DFT results

The (112̄0) facet of trigonal Pt₂PdTe₆ (space group P3̄1m) (slab thickness = 10.5 Å) was studied in HSE12s (remark: doubtful: it includes the strain energy of another functional's geometry), where its surface energy equals 0.48 J/m2. Within HSE12, the (11-20) surface of RbLiSnCl6 (space group P312) (13.0 Å film) is found to have a calculated smallest direct gap of 3.336 eV. Within MACE-MPA-0 (machine-learned potential), tetragonal HfTi₂Al₂ (space group P4/mbm) is found to have an elastic constant C44 of 94.79 GPa, a Poisson's ratio (Hill average) of 0.262, a longitudinal speed of sound in a polycrystal of 6.293 km/s, a transverse speed of sound in a polycrystal of 3.572 km/s and an elastic Debye temperature of 455.9 K. Within HSE06, the (100) surface of LaRh2Si2N (space group I4/mmm) (8.0 Å film) is found to have a work function of 3.93 eV. The (010) facet of monoclinic ordered Mg₀.₅Hg₀.₅Se (space group Cm) (slab thickness = 8.6 Å) was studied in HSE03, where its electron affinity equals 4.17 eV. The (110) surface of CaY2Se4 (space group Imma) (5.8 Å film) was studied in LDA, where its electron affinity equals 3.66 eV. A Br_O center in alpha-gallium sesquioxide (space group R3̄c) (1 of 24 replaced) was studied in mBEEF (remark: doubtful: it includes the strain energy of another functional's geometry), where its substitution energy equals 7.61 eV. A neutral Hᵢ center in orthorhombic ordered Sn₀.₂₅Ge₀.₃₇₅Si₀.₃₇₅ (space group Amm2) (supercell of 32 atoms) was studied in HSE06 (remark: doubtful: a missing or small moment may come from starting with too little spin, or none), where its calculated widest gap near the Fermi level equals 0.361 eV, its calculated gap between filled and empty levels equals 0.000 eV, its net spin moment of the cell equals 0.000 μB and its largest spin moment on one atom equals 0.000 μB.